Calculated properties

| Formula | Symmetry | Case | lab value | Functional | Surface formation energy [J/m^2] |
|---|---|---|---|---|---|
| B₄ErMo | Pbam | (211) slab, Mo₂B₇ termination above Er₂B | - | r²SCAN | 2.54 |
| Ca₂S₄Zr | Pbam | (100) slab, S termination above S and Ca | - | r²SCAN | 0.82 |
| thortveitite-type In2Ge2O7 | C2/m | (111) surface, ending in O over InO | - | r²SCAN | 1.12 |
| AgAsS | Pnma | (101) slab, S termination above Ag | - | r²SCAN | 0.45 |
| rock salt CHf | - | (100) slab, CHf termination above CHf | CHf (phase not stated): mean surface energy 1.825 J/m² (1773 K, multiphase equilibrium) | r²SCAN | 1.86 |
| BiO₇Ti₈ | Cmmm | (130) slab, a half layer of Bi termination above O | - | r²SCAN | 1.42 |
| ordered Ca₂Ge₀.₅Si₀.₅ | R3̄m | (011̄2) slab, 2 Ca termination above GeSi | - | r²SCAN | 0.55 |
| Cu₂F₈Zr | I222 | (013) slab, F termination above F and F | - | r²SCAN | 0.47 |